DFT results

α-TiO | LDA (VWN) | mean density of states in a window of roughly ±0.2 eV centred on EF: 0.403 states/eV per atom